Simulation summary

compound & space group & method & lattice constant a [Å] & lattice constant c [Å] & density [g/cm³] & mean distance to the nearest neighbour [Å] & shortest distance between two atoms [Å] & measured \\
\hline
Mg3P2 & P-3m1 & GGA-PBEsol & 4.137 & 6.485 & 2.330 & 2.579 & 2.518 & Mg3P2 (Ia-3): density = 2.02 g/cm³ \\